Calculated properties

B3LYP-D4/C-PCM predicts that the intermediate in the aqueous cleavage of the Al-O bond of AlCl2(H2O)-OAl(OH)2(H2O) (a cluster model of Al2O3) by H2O2 (keeping its O-O bond) (3 further explicit waters, etchant at 1 mol/L, a path on which the metal first binds the new group; at this point: with the bond whole and a new group other than water on the metal) has a distance between the central Al and the leaving O of 1.900 Å.
r²SCAN gives a Ga atom (bonded to 4 O at 1.84 to 1.89 Å) in amorphous form of Ga2O3 (defect-free, quenched sample 8) (remark: such values missed their lab check; a learned potential made the glass) a C_Q (e²qQ/h) of ⁷¹Ga of 9.8 MHz and a quadrupolar asymmetry parameter η_Q of 0.25.
PBEsol on r2SCAN geometries gives Y on Zr's site (2.9 Å into the monoclinic ZrO2(010) from the electrode's outer plane; nearest its centre are Y at 0.0 Å, O at 2.1 Å and O at 2.2 Å) in a stack of monoclinic ZrO2(010) between TiN(001) electrodes with 5.5 more O per nm² (remark: atoms' shifts narrowly missed their lab check; one small model of the interface) an initial-state N 1s XPS shift produced by the defect at a single atomic site 3.2 Å from its center of -0.03 eV, a defect-induced ΔE_B(Zr 3d) (initial state, averaged over 2 atoms 3.4 Å from the defect center) of -0.10 eV, a defect-induced Zr 3d core-level binding energy shift (initial-state approximation, single atom at 3.5 Å from the defect centre, lower-valued of 2 groups there) of -0.17 eV, a defect-induced Zr 3d BE shift without final-state effects (one atom 3.5 Å from the defect center, higher signed value of the 2 site types there) of -0.09 eV, an initial-state Ti 2p XPS shift produced by the defect at a single atomic site 3.5 Å from its center of -0.08 eV and an initial-state Ti 2p XPS shift produced by the defect at a single atomic site 3.6 Å from its center of -0.01 eV.
LC-ωPBE-D3(BJ)/SMD//B3LYP-D4 predicts that the aqueous cleavage of the Ge-Ge bond of GeH(GeH3)2-GeH3 (a cluster model of germanium) by acid hydrolysis with H3O⁺ (3 further explicit waters, etchant at 1 mol/L, an alternative to the lowest path found, direct path with no adduct) (remark: this method missed its lab check; ωB97M-V's barriers for Ge and SiGe are far above those from measured etch rates) has a Gibbs free energy of activation ΔG‡ at 25 °C for the greatest climb from the reactants or any previously reached minimum of 200.5 kJ mol⁻¹.
RPBE//rev-vdW-DF2 predicts that CH2OH on Ru(0001) + 3.1 Me-amd/nm² precoverage (1.59 nm² cell, Me-amd: N,N'-dimethylacetamidinate) (remark: the same calculation in rev-vdW-DF2 missed its lab check on clean surfaces) has a reaction energy to form it from the gases CH4, H2O and H2 of 2.72 eV.
DD-PBE0 on HSE06 geometries gives yttrium on the titanium site in rutile TiO2 (charge 0, spin 1/2, about C1 symmetry, nucleus: O with 3 Ti at 1.92 to 2.05 Å, 2.75 Å from the atom with the most spin) a ¹⁷O isotropic hyperfine coupling constant of -4.33 MHz, an A_dip(¹⁷O) (A∥ = A_iso + 2A_dip) of -5.29 MHz and an atomic spin population (Voronoi partitioning) of 0.030 electrons.
G0W0@ωB97X-D3(BJ)//ωB97X-D3(BJ) predicts that gaseous Se(CF3) (name: (trifluoromethyl)selenium) (remark: not checked against measurements) has a binding energy of the occupied level numbered 13 from the HOMO, degenerate sets counted once of 22.9 eV, a binding energy of the occupied level numbered 14 from the HOMO, degenerate sets counted once of 24.5 eV, a binding energy of the occupied level numbered 15 from the HOMO, degenerate sets counted once of 24.8 eV, a binding energy of the occupied level numbered 16 from the HOMO, degenerate sets counted once of 38.5 eV and a binding energy of the occupied level numbered 18 from the HOMO, degenerate sets counted once of 41.3 eV.
ωB97M-V//ωB97X-D3(BJ) predicts that the gas-phase dissociation CoCp(CO)(CNMe)⁻ → CoCp(CNMe)⁻ + CO (CNMe: methyl isocyanide) (remark: not checked against measurements; the double hybrid and the other functionals disagree; spin-contaminated) has an energy change on dissociation at 0 K of 0.80 eV.
ωB97X-D3(BJ) predicts that the reactant complex of the gas-phase abstraction Ti(CH3)2Cp2 + O → Ti(CH2)(CH3)Cp2 + OH (triplet) has a relative entropy at 298 K and 1 bar (vs. separated reactants) of -106.9 J/(mol K), an overall charge on the first reactant's atoms by Hirshfeld (stockholder) partitioning of -0.04 e and a fragment spin population of reactant 1 of 0.05.
HSE06-D3(BJ)//r2SCAN+rVV10 predicts that the etch step *Zr + *OH + HCl(g) → *Zr-Cl + H2O(g) (HCl turning OH into H2O; once the site has reacted with 1 HCl) on clean monoclinic ZrO2(001) surface (1.07 nm² cell) (remark: the reference surface relaxed to a lower form; the surface is metastable, as it has a lower form) has a calculated band gap of the thin slab before the reaction step, including surface states of 5.07 eV, a highest occupied level of the slab relative to the vacuum level before reaction of -8.16 eV, a vacuum-referenced lowest unoccupied eigenvalue of the slab prior to the step of -3.10 eV, a calculated band gap E_g of the thin slab after reaction (surface states included, any gas-phase product removed) of 5.07 eV, a vacuum-referenced energy of the slab's highest occupied state after reaction and desorption of any volatile product of -8.72 eV and a lowest unoccupied energy level of the slab relative to vacuum after the reaction step and removal of any gaseous product of -3.65 eV.
LAK on r2SCAN geometries predicts that an O atom (bonded to 1 In, 1 Ga and 1 Zn; to 2 In, 1 Ga and 1 Zn without the defect; 2.88 Å from the defect) at an O vacancy holding two H (charge 0; as two H on metals; the missing O was bonded to 2 Ga and 1 Zn; nearest metals Ga at 1.6 Å, Ga at 2.1 Å, Zn at 2.1 Å, Ga at 3.2 Å and In at 3.5 Å) in amorphous In-Ga-Zn oxide (In:Ga:Zn = 10:1:1) (remark: such values missed their lab check; a learned potential made the glass; includes a lasting rearrangement of the glass) has a ¹⁷O NMR quadrupolar coupling parameter C_Q of 5.29 MHz.
r2SCAN on HSE06 geometries gives a complex of zirconium on the silicon site and an interstitial lithium atom in α-quartz SiO2 (P3221, no. 154) (charge 0, spin 1/2, about C2 symmetry, nucleus: O with 2 Si at 1.61 Å, 3.39 Å from the atom with the most spin, mean of 2 alike) (remark: in a test radical the isotropic part was over 25% off the all-electron value) a ¹⁷O isotropic hyperfine coupling constant of -23.9 MHz and an A_dip(¹⁷O) (A∥ = A_iso + 2A_dip) of -1.19 MHz.
ωB97X-D3(BJ) gives gaseous Mg(OH)(dmap)⁺ (doublet, rearranged, cation of: (1-dimethylamino-2-propoxo)(hydroxo)magnesium) a Hirshfeld partial charge on magnesium of 0.83 e and a net Hirshfeld spin population at the Mg site of 0.00.
r2SCAN with a full core hole predicts that an O atom (neighbours Ga at 1.85 Å (which has 4 O), Ga at 1.91 Å (4 O), Zn at 2.07 Å (4 O), Zn at 2.36 Å (5 O)) in amorphous Ga-Zn oxide (Ga:Zn = 2:1) (defect-free, quenched sample 3, 1 eV broadening, energy scale calibrated to ZnO's measured peak) (remark: not checked against measurements; a learned potential made the glass) has an O K-edge absorption cross section at the 1st of 2 peaks of 1.39 Mb and a σ_abs at O K-edge peak 2 of 2 of 0.43 Mb.
PBEsol on HSE06 geometries gives La on Hf's site in HfZrO4 (Pc) (polar orthorhombic phase, Hf and Zr in alternate (001) planes, charge +2, spin 3/2, about C1 symmetry, nucleus: Zr with 7 O at 2.03 to 2.28 Å, 8.26 Å from the atom with the most spin) (remark: a lower, rearranged state exists; the defect's images may have set the spin's place; the isotropic part is numerically unsure by about 3 MHz; the isotropic part lacks core polarization) a ⁹¹Zr isotropic hyperfine coupling constant of -2.80 MHz.
HSE06 gives monoclinic La3Cd2As6 (C2/m, no. 12) (r2SCAN structure, axes b < c < a) a resistivity-mean free path product ρλ in the constant-λ approximation (from the orientationally averaged conductivity) of 35.8 ×10⁻¹⁶ Ω m².